formula  space group  method  result
Al₃Pd₄La₂Ge  P4̄m2, No. 115  r2SCAN meta-GGA  absolute value of eQV_zz/h at the germanium nucleus 28.0 MHz; highest Ge NQR frequency 4.67 MHz
NbMg₂BO₆  Pnma, No. 62  HSE06 hybrid DFT  calculated direct band gap 5.47 eV; calculated SOC-corrected band gap 5.33 eV
InS  R3m  r2SCAN+rVV10  elastic modulus c11 83.2 GPa; elastic modulus c12 28.6 GPa; elastic modulus c13 13.9 GPa; elastic modulus c33 34.2 GPa; elastic modulus c44 11.4 GPa; elastic modulus c14 3.3 GPa
C16H6F10N2  P-1  r2SCAN+rVV10  K_0 14 GPa
MnPd2Cu2Au  Pmc21  r2SCAN meta-GGA  Mn-site μ_spin magnitude (incl. SOC) 4.10 μB
C₈H₆O₂N₂S₄  P1̄, No. 2  r2SCAN+rVV10  closest C–H contact distance 1.09 Å; closest C–O contact distance 1.22 Å; first-neighbor distance r(C–C) 1.35 Å; closest C–N contact distance 1.36 Å; closest C–S contact distance 1.64 Å
TlC6OF5  P-1  GW (G0W0@r2SCAN)  calculated direct band gap 5.07 eV; quasiparticle residue at the top of the valence band 0.80; quasiparticle renormalization factor Z at the CBM 0.84; calculated SOC-corrected band gap 4.91 eV; calculated smallest direct gap including spin–orbit coupling (SOC) 5.00 eV
TiZrGe  P6̄2m, No. 189  r2SCAN meta-GGA  absolute value of eQV_zz/h at the titanium nucleus 10.7 MHz; highest Ti NQR frequency 2.16 MHz
Am₂InSbO₇  Imma, No. 74  r2SCAN meta-GGA  valence-band effective DOS at 300 K 8.4e+19 cm^-3; VB1–VB2 splitting in the spin channel of the VBM 0.04 eV; ΔE to VB top of opposite spin 2.00 eV
Sc4Pt2Ga  R-3m  r2SCAN meta-GGA  Im ε_inter at ħω = 0.5 eV 57; Im ε_inter at ħω = 0.75 eV 38; Im ε_inter at ħω = 1 eV 31; Im ε_inter at ħω = 1.25 eV 26; Im ε_inter at ħω = 1.5 eV 23; Im ε_inter at ħω = 2 eV 12
RbK2AcCl6  P21/c  r2SCAN+rVV10  occupation n_4p per Rb atom 6.0; barycentre of the filled part of the Rb 4p band referenced to the valence band edge E_v -8.02 eV; occupation n_3p per K atom 6.0; barycentre of the filled part of the K 3p band referenced to the valence band edge E_v -11.00 eV; occupation n_6d per Ac atom 1.6; occupation n_5f per Ac atom 0.5
Cs4OsO6  R-3c  r2SCAN meta-GGA  effective mass of holes in the a–b plane 14 m₀; hole effective mass along c 6.2 m₀
Nb2VB6  P6/mmm  r2SCAN meta-GGA  net spin moment 0.0 μB per atom
AgInHfTe3  P21/m  r2SCAN+rVV10  average Bader volume of Ag 20.2 Å3; average Bader volume of In 28.5 Å3; average Bader volume of Hf 15.1 Å3; average Bader volume of Te 36.8 Å3
La₂CaF₈  C2/m, No. 12  r2SCAN meta-GGA  closest Ca–F contact distance 2.30 Å; closest La–F contact distance 2.37 Å
H₃OBF₄  P1̄, No. 2  r2SCAN+rVV10 shifted to the HSE06 gap  real part of the refractive index at 589 nm with the electric field 44° off the b axis 1.35; n(589 nm) at 37° from the a axis 1.38; principal index of refraction at λ = 589 nm with vibration direction 13° from c 1.39
ZnSb₂  P4₃2₁2, No. 96  r2SCAN+rVV10 shifted to the HSE06 gap  n_⊥c (λ = 589 nm) 4.60; c-axis refractive index at 589 nm 4.43
VNbTaO₆  P3̄1c, No. 163  r2SCAN+U  O-site V_zz -2.98 ×10²¹ V/m²; O-site field-gradient asymmetry parameter 0.71; absolute value of eQV_zz/h at the oxygen nucleus 1.84 MHz; highest O NQR frequency 0.512 MHz
GaRh₄Mg₂Si  P4/mmm, No. 123  r2SCAN meta-GGA  ρ × λ (worst axis) 20.2 ×10⁻¹⁶ Ω m²
GaZn₂SbO₆  R3, No. 146  r2SCAN meta-GGA  formation energy per atom -1.7 eV/atom
Co₄Ca₂Ge₃P  P4mm, No. 99  r2SCAN meta-GGA  occupation n_3p per P atom 3.9; occupied P 3p band center relative to the Fermi level -4.61 eV
In₃Pt₂Ti₂Sc  Amm2, No. 38  r2SCAN meta-GGA  formation energy per atom -0.7 eV/atom
Al₂GaCu  P4/mmm, No. 123  r2SCAN meta-GGA  Im ε_inter at ħω = 3 eV 10; Im ε_inter at ħω = 5 eV 3.3
Ir₆NiMn  P4/mmm, No. 123  r2SCAN meta-GGA  reflectivity at 450 nm 74 %; reflectivity at 550 nm 71 %; reflectivity at 633 nm 70 %; reflectivity at 650 nm 70 %